Simulation summary

PbIn2Zr2S4 (space group P-3m1)
functional: r2SCAN+rVV10
magnetic moment per atom: 0.0 μ_B/atom

Ag2SiAs2 (space group No. 122)
functional: r2SCAN
magnetic moment per atom: 0.0 μ_B/atom